Simulation summary

r2SCAN gives a-Fe75Co15B5P5 (remark: a learned potential made the glass) a mass density (ρ) of 7.598 g cm⁻³, a mean number of nearest neighbours of 12.5, an average bond length of 2.546 Å and a ΔE_f of 0.0324 eV atom⁻¹. r²SCAN+rVV10 predicts that melt-quenched amorphous 58.8SiO2-17.6K2O-23.5ZnO (mol%) (remark: a learned potential made the glass) has a mass density (ρ) of 2.706 g cm⁻³, a tensile modulus of 42.8 GPa, a mean number of nearest neighbours around a cation of 4.75, an average bond length of 2.189 Å and a ΔE_f of -2.59 eV atom⁻¹. r²SCAN+rVV10 gives melt-quenched amorphous Ge43Sb26Se31 (remark: a learned potential made the glass) a mass density (ρ) of 5.284 g cm⁻³, a tensile modulus of 37.7 GPa, a mean number of nearest neighbours of 3.20, an average bond length of 2.583 Å and a ΔE_f of -0.000844 eV atom⁻¹. r²SCAN+rVV10 gives melt-quenched amorphous Ge19Ag15S66 (remark: a learned potential made the glass) a mass density (ρ) of 3.615 g cm⁻³, a tensile modulus of 25.5 GPa, a mean number of nearest neighbours of 3.04, an average bond length of 2.351 Å and a ΔE_f of -0.147 eV atom⁻¹. r2SCAN predicts that amorphous Co51Fe27B22 (remark: a learned potential made the glass) has a mass density (ρ) of 7.936 g cm⁻³, a mean number of nearest neighbours of 12.1, an average bond length of 2.414 Å and a ΔE_f of -0.000938 eV atom⁻¹. r2SCAN gives melt-quenched amorphous W51B40Ti9 (remark: a learned potential made the glass) a mass density (ρ) of 14.00 g cm⁻³, a mean number of nearest neighbours of 11.3, an average bond length of 2.579 Å and a ΔE_f of -0.0636 eV atom⁻¹. r²SCAN+rVV10 gives melt-quenched amorphous 58.1PbO-16.3Bi2O3-25.6TeO2 (mol%) (remark: a learned potential made the glass) a mass density (ρ) of 7.550 g cm⁻³, a tensile modulus of 27.6 GPa, a mean number of nearest neighbours around a cation of 4.36, an average bond length of 2.268 Å and a ΔE_f of -1.21 eV atom⁻¹. r²SCAN+rVV10 predicts that melt-quenched amorphous 50GeO2-50SiO2 (mol%) (remark: a learned potential made the glass) has a mass density (ρ) of 2.931 g cm⁻³, a tensile modulus of 55.8 GPa, a mean number of nearest neighbours around a cation of 4.02, an average bond length of 1.685 Å and a ΔE_f of -2.34 eV atom⁻¹. r²SCAN+rVV10 predicts that melt-quenched amorphous 79.5SiO2-13.9Al2O3-6.6B2O3 (mol%) (remark: a learned potential made the glass) has a mass density (ρ) of 2.299 g cm⁻³, a tensile modulus of 70.2 GPa, a mean number of nearest neighbours around a cation of 3.92, an average bond length of 1.629 Å and a ΔE_f of -2.95 eV atom⁻¹. r2SCAN predicts that a-Ti60Ca40 (remark: a learned potential made the glass) has a mass density (ρ) of 2.726 g cm⁻³, a mean number of nearest neighbours of 11.9, an average bond length of 3.307 Å and a ΔE_f of 0.269 eV atom⁻¹. r2SCAN predicts that a-W50B26Ta24 (remark: a learned potential made the glass) has a mass density (ρ) of 16.20 g cm⁻³ and a ΔE_f of 0.0239 eV atom⁻¹. r²SCAN+rVV10 gives melt-quenched amorphous Si0.85Al0.15O1.4N0.35 (remark: a learned potential made the glass) a mass density (ρ) of 2.586 g cm⁻³, a tensile modulus of 111 GPa, a mean number of nearest neighbours around a cation of 4.04, an average bond length of 1.677 Å and a ΔE_f of -2.52 eV atom⁻¹.